Simulation summary

reaction Si₂H₆* + F* → SiH₃SiH₂* + HF* on Ru(0001) precovered with 11.8 F per nm², 1.02 nm² cell
functional: optB88-vdW//rev-vdW-DF2
remark: the same calculation in rev-vdW-DF2 missed its lab check on clean surfaces' barriers; an adsorbed state may be short-lived; only an estimate, as no saddle converged
reverse activation barrier from the separately adsorbed products: 2.06 eV

formation of 2 H* from surface-bound H₂ on the (321) facet of Mo with an adlayer of 2.4 acetylacetonate ligands per nm², 1.67 nm² cell, acac: acetylacetonate
functional: RPBE//rev-vdW-DF2
reverse activation barrier from the separately adsorbed products: 1.19 eV
energy of the transition state relative to the gas-phase reactant: -0.05 eV